First-principles data

Compound & Space group & Case & Functional & Remark & Result \\
\hline
ordered Cd0.25Zn0.75Se & Amm2 & (001) slab, top layer a half layer of Zn, then Se, from the bulk band edges & r2SCAN+rVV10 & - & electron affinity 4.17 eV \\
TaPd & P4/nmm & single nickel impurity atom & DFT-r2SCAN & it replaces Pd & heat of solution at saturation 0.29 eV; change of volume -3.9 Å³ per solute atom \\
In2SnO5 & Cmcm & Cl replacing O (Cl_O), 8f (0, 0.05, 0.12) & DFT-HSE06 & - & transition level above valence band (+1/0) 2.89 eV; transition level below conduction band (+1/0) 0.03 eV \\
La3Mg2Au3Sn & Amm2 & (011) slab, top layer a half layer of La, then La and Au & DFT-r2SCAN & - & work function 2.72 eV \\
defect chalcopyrite zinc thiogallate & I-4 & missing S atom (v_S) & r2SCAN with HSE06 band edges & further charges may be stable & transition level above valence band (+2/0) 1.24 eV; transition level below conduction band (+2/0) 2.31 eV; transition level above valence band (0/-2) 2.85 eV; transition level below conduction band (0/-2) 0.69 eV \\
Pt2GaSn & P21/m & (100) surface, ending in Ga over Sn & DFT-r2SCAN & - & work function 4.66 eV \\
Mg13Co & C2/m & (100) slab, top layer Mg, then 2 Mg & DFT-r2SCAN & - & moment within spheres of topmost atoms (Co) 1.71 μB \\
W3B & Cmcm & (100) slab, top layer W3B, then W3B & DFT-r2SCAN & - & surface energy 3.95 J/m2 \\
BaBAsO5 & P3121 & - & DFT-r2SCAN & - & nearest neighbours (B–O) 1.45 Å; nearest neighbours (As–O) 1.65 Å; nearest neighbours (Ba–O) 2.65 Å \\
CsSeCN & Pnma & (010) surface, ending in CsSeCN over CsSeCN & r2SCAN+rVV10 & - & tensile surface stress averaged over directions 0.1 N/m \\
triclinic niobium trisulfide & - & (10-2) slab, top layer S, then a half layer of S, S, S, a half layer of Nb, S, S, S, a half layer of S and S, from the bulk band edges & DFT-HSE06 & - & ionization energy 5.15 eV \\
LaCu4GeP2 & P4/nmm & neutral missing La atom (v_La), at the La-rich extreme & DFT-r2SCAN & - & unrelaxed formation energy 3.85 eV; change of net moment 0.0 μB \\